At the PET-OMAD-S (machine-learned potential) level, MgSc₂Zn (#99) (remark: without LO-TO splitting) shows a highest-frequency Γ mode without LO–TO splitting of 229 cm^-1.